First-principles data

hydroxylated hexagonal La2O3(0001), with 10.0 OH per nm², O atom (in CHO2; bonded to C; accepting an H bond from O) of reacted HCOOH (split into CHO2 (on La) and H (on O)), coverage 0.83 per nm² by PBEsol ΔSCF on r2SCAN+rVV10 geometries (remark: not checked against measurements; one of several forms of this termination; the surface is metastable, as it has a lower form; other products may be lower; a little less sure, as it converged slowly) → core-level O 1s binding-energy shift (relative to O bonded to C in gaseous HCOOH) -3.70 eV
alpha-Al₂O₃ (space group R-3c, #167), Irᵢ defect, charge +3, atom: O with 3 Al at 1.85 to 2.10 Å and 1 Ir at 1.98 Å, 2.0 Å from the defect by r2SCAN ΔSCF (remark: such values missed their lab check; metastable, as the same atoms form a lower defect) → core-level O 1s binding-energy shift (relative to the perfect crystal) 1.45 eV, initial-state part of the O 1s shift (relative to the perfect crystal) 1.94 eV, final-state (screening) part of the O 1s shift (relative to the perfect crystal) -0.49 eV